Computed values

At the r²SCAN level, orthorhombic Cm2Ni2Cu [Immm, No. 71] shows a copper 3d occupation number per atom of 9.7 and an occupied Cu 3d band centre relative to EF of -3.13 eV.
At the r2SCAN+rVV10 level, hexagonal Bi1 La1 Pt1 [P63mc, No. 186] shows a lanthanum 5d occupation number per atom of 2.1, an occupied La 5d band centre relative to EF of -3.05 eV, a lanthanum 4f occupation number per atom of 0.2, an occupied La 4f band centre relative to EF of -2.27 eV, a platinum 5d occupation number per atom of 9.1 and an occupied Pt 5d band centre relative to EF of -3.49 eV.
According to r²SCAN, rhombohedral PrOF has a praseodymium 5d occupation number per atom of 1.1, a praseodymium 5d band centre (filled states only, valence band top at zero) of -2.27 eV, an oxygen 2p occupation number per atom of 4.9, an oxygen 2p band centre (filled states only, valence band top at zero) of -1.03 eV, a fluorine 2p occupation number per atom of 5.6 and a fluorine 2p band centre (filled states only, valence band top at zero) of -3.81 eV.
According to r²SCAN, cubic Ga6 Pd1 Y2 [Fm-3m, No. 225] has an yttrium 4d occupation number per atom of 2.2, an occupied Y 4d band centre relative to EF of -2.76 eV, a palladium 4d occupation number per atom of 9.2, an occupied Pd 4d band centre relative to EF of -4.27 eV, a gallium 4s occupation number per atom of 1.0 and an occupied Ga 4s band centre relative to EF of -6.88 eV.